DFT results

Compound	Space group	Theory	Result
orthorhombic KCu(CO₃)F	Pmc2₁, #26	r2SCAN	√⟨u²⟩ per Cartesian component for K at 298 K 0.127 Å; √⟨u²⟩ per Cartesian component for Cu at 298 K 0.096 Å; √⟨u²⟩ per Cartesian component for C at 298 K 0.097 Å; √⟨u²⟩ per Cartesian component for O at 298 K 0.118 Å; √⟨u²⟩ per Cartesian component for F at 298 K 0.146 Å
orthorhombic K₂LiCdCl₅	Cmc2₁, #36	r2SCAN+rVV10	√⟨u²⟩ per Cartesian component for K at 298 K 0.168 Å; √⟨u²⟩ per Cartesian component for Li at 298 K 0.180 Å; √⟨u²⟩ per Cartesian component for Cd at 298 K 0.141 Å; √⟨u²⟩ per Cartesian component for Cl at 298 K 0.151 Å
orthorhombic Ag₂S	P2₁2₁2, #18	r2SCAN+rVV10	√⟨u²⟩ per Cartesian component for Ag at 298 K 0.150 Å; √⟨u²⟩ per Cartesian component for S at 298 K 0.126 Å
fergusonite TbNbO₄	-	r2SCAN	√⟨u²⟩ per Cartesian component for Tb at 298 K 0.065 Å; √⟨u²⟩ per Cartesian component for Nb at 298 K 0.063 Å; √⟨u²⟩ per Cartesian component for O at 298 K 0.082 Å
RbCdPO4	P21/m	r2SCAN	√⟨u²⟩ per Cartesian component for Rb at 298 K 0.138 Å; √⟨u²⟩ per Cartesian component for Cd at 298 K 0.112 Å; √⟨u²⟩ per Cartesian component for P at 298 K 0.101 Å; √⟨u²⟩ per Cartesian component for O at 298 K 0.127 Å
monoclinic La₄N₂S₃	C2/c, #15	r2SCAN	√⟨u²⟩ per Cartesian component for La at 298 K 0.084 Å; √⟨u²⟩ per Cartesian component for N at 298 K 0.090 Å; √⟨u²⟩ per Cartesian component for S at 298 K 0.103 Å
monoclinic YNbO₄	P2/c, #13	r2SCAN	√⟨u²⟩ per Cartesian component for Y at 298 K 0.063 Å; √⟨u²⟩ per Cartesian component for Nb at 298 K 0.059 Å; √⟨u²⟩ per Cartesian component for O at 298 K 0.078 Å
monoclinic Y₂MnScS₆	P2₁/c, #14	r2SCAN	√⟨u²⟩ per Cartesian component for Y at 298 K 0.098 Å; √⟨u²⟩ per Cartesian component for Mn at 298 K 0.089 Å; √⟨u²⟩ per Cartesian component for Sc at 298 K 0.089 Å; √⟨u²⟩ per Cartesian component for S at 298 K 0.093 Å